Computed values

DFT-PBEsol run on SiO2 (amorphous, surface OH: 4.1 nm⁻²), band of the Si-O stretch of O bonded to Hf and Si (mixed with the symmetric Hf-O stretch of O bonded to Hf and Si; motion of the slab's own bonds; the highest in wavenumber of 3 such; one mode per cell) at the reacting site after the step O-H* + (O)2HfCl2* → (O)3HfCl* + HCl (earlier: HfCl4 binds at O-H and loses Cl as HCl, then the grafted group loses Cl as HCl to another O-H), 1.5 nm² cell (remark: one small patch, and a learned potential made the glass; the product may have lower forms) finished: average length of the stretching bonds = 1.619 Å
DFT-PBEsol run on HfO2 (amorphous, surface OH: 6.7 nm⁻²), band of the O-H stretch of OH bonded to two Hf (the 2nd highest in wavenumber of 3 such; 2 modes per cell), 1.2 nm² cell (remark: one small patch, and a learned potential made the glass) finished: average length of the stretching bonds = 0.972 Å
DFT-PBEsol run on (0001)-oriented β-Si3N4 with 6.0 NH2 and 6.0 NH surface species per nm², band of the antisymmetric N-H stretch of weakly hydrogen-bonded NH2 bonded to Si (9 modes per cell), 1.5 nm² cell finished: average length of the stretching bonds = 1.023 Å
r2SCAN+rVV10 run on H-covered Ge(001)-2×1, band of the Ge-H stretch of GeH bonded to two Ge (one mode per cell) at the reacting site after the step H* + H* → H2(g) (with both atoms from the first of two neighbouring top atoms that aren't dimerised (GeH-H and GeH-H); each site atom also has an outer H), 2.6 nm² cell (remark: the product may have lower forms) finished: average length of the stretching bonds = 1.542 Å, Cartesian spring constant between the bonded atoms along the internuclear axis = 15.1 eV/Å²